{"compound": "cubic indium oxide", "system": "Al replacing In, 1 × 10²⁰ cm⁻³ neutral defects on S6 indium sites", "method": "HSE06 (partly with r²SCAN force constants) + T-matrix and Boltzmann transport", "remark": "the same calculation in r2SCAN missed its lab check", "average inverse relaxation time for phonon-defect scattering at 0.5 THz (mass term only) [ns⁻¹]": 0.0084, "average inverse relaxation time for phonon-defect scattering at 1 THz (mass term only) [ns⁻¹]": 0.13, "average inverse relaxation time for phonon-defect scattering at 1.5 THz (mass term only) [ns⁻¹]": 0.60, "average inverse relaxation time for phonon-defect scattering at 2 THz (mass term only) [ns⁻¹]": 1.9, "average inverse relaxation time for phonon-defect scattering at 3 THz (mass term only) [ns⁻¹]": 15, "average inverse relaxation time for phonon-defect scattering at 4 THz (mass term only) [ns⁻¹]": 26}